Calculated properties

Compound	Symmetry	Case	Theory	Remark	Result	expt.
AsP	#12	2D form, 1L	rVV10	-	mean distance to the nearest neighbour 2.335 Å; height between the outermost atoms 1.461 Å; lattice constant a 3.486 Å; lattice constant b 6.014 Å	-
SrNiCuSi	P-6m2	(11-20) surface, 10.1 Å film	GAM	-	density of states within about 0.2 eV of the Fermi level 0.659 states/eV per atom	-
PbMn2Br6	-	sheet	PBEsol	-	ionization energy 5.9 eV	-
InAg2AsTe4	#82	-	HSE06	-	calculated widest gap near the Fermi level 1.069 eV; calculated gap between filled and empty levels 1.069 eV	-
UPt5	F-43m	-	HSE06	doubtful: it includes the strain energy of another functional's geometry	formation energy -0.7 eV per atom	-
CaCo2P2	P3221	Rh substituting for Co (site 2 of 2), 1 in 12	r2SCAN	-	substitution energy -0.5 eV	-
AgCu9	Cmmm	-	HSE06	-	calculated band gap 0.0 eV	-
Cd4Ac4As3PO4	#107	-	SevenNet-0 (machine-learned potential)	-	shear modulus (Hill average) 29.43 GPa; Young's modulus (Hill average) 77.90 GPa; highest zone-centre vibration of the computed cell 491.7 cm⁻¹; energy of mixing from AcCdPO and AcCdAsO in the P4/nmm structure 2.895 meV/atom; Poisson's ratio (Hill average) 0.324; longitudinal speed of sound in a polycrystal 3.789 km/s	-
VSc2C2(010) slab	#15	19.3 Å thick film	r2SCAN	-	mean distance to the nearest neighbour 2.086 Å; distance between the film's outermost nuclei 19.09 Å; shortest distance between two atoms 1.938 Å	-
Cu2Ba3O5(010) slab	#71	6.1 Å thick film	HSE12s+SOC	doubtful: this k-mesh is coarse for a metal	ionization energy 3.9 eV	-
CdZn2Co6Si3	#65	-	HSE06	-	transverse speed of sound in a polycrystal 3.490 km/s; elastic Debye temperature 514.6 K	-
K2SCl6	#225	neutral Cl_S, 36-site supercell	HSE06	doubtful	calculated widest gap near the Fermi level 0.690 eV	-
HgCd2S3	#8	Se_S (site 2 of 6), on 1 of 18 sublattice sites	LDA	-	calculated widest gap near the Fermi level 0.318 eV; calculated gap between filled and empty levels 0.318 eV	-
Zn2SnSb2(100) slab	#108	12.5 Å thick film	PBEsol	-	work function 4.9 eV	-
MnY2AsO8(100) slab	#119	10.6 Å thick film	r2SCAN	-	electron affinity 5.2 eV	-
Ti2AlO5	Cmcm	(001) surface, 14.5 Å film	optPBE-vdW	-	density of states within about 0.2 eV of the Fermi level 0.542 states/eV per atom	-
CdBaS2	#62	neutral V_S (6-fold site), 32-site supercell	HSE06	-	calculated widest gap near the Fermi level 1.988 eV; calculated gap between filled and empty levels 1.988 eV	-
Hg4MgSTe4(100) slab	#119	4.5 Å thick film	r2SCAN+D3(BJ)-ATM	-	electron affinity 4.3 eV	-
NbTaBa2O6	#225	In_Ta, on 1 of 4 sublattice sites	PBEsol	doubtful	substitution energy 3.4 eV	-
Cs4Ga2H8ClF	I4/mmm	-	r2SCAN	-	hole mass (harmonic mean over directions) 1.078 m_e; energy of mixing from Cs2GaH4F and Cs2GaH4Cl in the P4/mmm structure -7.220 meV/atom	-
SnPd5(010) slab	#12	8.0 Å thick film	PBEsol	-	work function 4.9 eV	-
Hf2Ge	I4/mcm	Si substituting for Ge, 1 in 8	PBEsol	-	substitution energy -0.2 eV	-
MnCrV2(110) slab	#225	8.1 Å thick film	PBEsol	-	work function 4.8 eV	-
bridgmanite (MgSiO3)	Pnma	Co substituting for Mg, 1 in 8	r2SCAN+rVV10	-	calculated widest gap near the Fermi level 2.117 eV; calculated gap between filled and empty levels 2.117 eV	undoped MgSiO3 (enstatite, Pbca): band gap 8.8 eV (300 K, normal-incidence specular reflectance)